* amorphous SiO<sub>2</sub> surface with OH at an areal density of 4.1 nm⁻², O atom (in H3OSi; bonded to H and Si; accepting an H bond from O, donating an H bond to O) of the adsorbed product of the step O-SiH2I* + H2O → O-SiH2(OH)* + HI (earlier: SiH2I2 binds at O-H and loses I as HI), adsorbate coverage of 0.69 per nm²: r2SCAN ΔSCF on r2SCAN+rVV10 geometries (remark: not checked against measurements; one small patch, and a learned potential made the glass; the surface is metastable, as it has a lower form; the product may have lower forms) oxygen 1s core-electron binding energy shift (ΔCEBE) from O bonded to 2 H in gaseous H<sub>2</sub>O -1.52 eV, initial-state O 1s chemical shift referenced to O bonded to 2 H atoms in the free H<sub>2</sub>O molecule 0.62 eV, screening term in ΔE<sub>B</sub>(O 1s) relative to O bound to 2 H in H<sub>2</sub>O(g) -2.14 eV
* low-density amorphous InGaZnO<sub>4</sub> (5.24 g/cm³), O atom (neighbours Ga at 1.84 Å (which has 4 O), In at 2.08 Å (5 O), In at 2.18 Å (5 O)), non-defective cell, melt-quench realization 6: LAK ΔSCF on r2SCAN geometries (remark: not checked against measurements; a learned potential made the glass) O 1s core-level shift (CLS) from the mean O binding energy in the pristine film 0.43 eV